DFT results

NaCdSb (space group Pnma, orthorhombic), temperature: 600, doping: 20 by r²SCAN → two-signed thermoelectric power at T = 600 K 209 μV/K